{"formula": "amorphous HfO2 with 6.7 OH per nm²", "case": "reaction O-[C4H12NSi]* + MoO2Cl2 → O-MoO2Cl* + [C4H12NSi]Cl at a full inhibitor layer of bis(dimethylamino)dimethylsilane (bound by SiMe2(NMe2)2 + H* → SiC4H12N* + C2H7N; 1.7 per nm²), less one molecule per cell,, 1.19 nm² cell", "xc": "r2SCAN+rVV10", "remark": "not checked against measurements; one patch of a glass that a learned potential made", "ΔETS (vs. separated reactants) [eV]": 0.32, "activation barrier relative to the adsorbed state [eV]": 1.86, "reaction energy to the adsorbed products, relative to the separated reactants [eV]": -0.75, "reaction energy from the separated reactants to the separated products [eV]": 0.17}
{"formula": "TiN (100), bare", "case": "reaction [C4H7O]* + Mo(CO)6 → [C4H7O]Mo(CO)5* + CO at a full inhibitor layer of butanal (bound by butanal → C4H7O* + ½ H2; 5.6 per nm²), less one molecule per cell,, 1.78 nm² cell", "xc": "r2SCAN+rVV10", "remark": "not checked against measurements; an unconfirmed saddle", "ΔETS (vs. separated reactants) [eV]": 1.44, "activation barrier relative to the adsorbed state [eV]": 2.01}